Simulation summary

r2SCAN+rVV10 run on SnC6P2H18Cl4 (P21/c) finished: separation between the STH level and the top of the valence band = 2.46 eV, E_ST (hole) = 0.622 eV
r2SCAN meta-GGA run on trigonal Ga4Al2O9 (P-3c1) finished: separation between the STH level and the top of the valence band = 2.09 eV, E_ST (hole) = 0.704 eV
r2SCAN meta-GGA run on M'-fergusonite holmium orthotantalate finished: separation between the STH level and the top of the valence band = 1.91 eV, E_ST (hole) = 0.50 eV
r2SCAN meta-GGA run on Y2O2(O2) (C2/m) finished: separation between the STH level and the top of the valence band = 2.07 eV, E_ST (hole) = 0.814 eV